Simulation summary

r2SCAN on HSE06 geometries predicts that a B_Al-N_i pair in wurtzite aluminum nitride (charge state +1, S = 1, approximately Cs symmetry) (remark: the ground state is unsure) has a net spin magnetization summed over all Al sites of 0.11 electrons, a net spin magnetization summed over all B sites of 0.05 electrons and a net spin magnetization summed over all N sites of 1.83 electrons.

r2SCAN on HSE06 geometries gives a F_O-Mg_Al pair in sapphire (alumina) (spin-1/2 center with charge +1 and roughly C1 symmetry) (remark: HSE06, which gave the structure, may spread the hole too far) a net spin magnetization summed over all Al sites of -0.02 electrons, a net spin magnetization summed over all F sites of 0.00 electrons, a net spin magnetization summed over all Mg sites of 0.00 electrons and a net spin magnetization summed over all O sites of 1.01 electrons.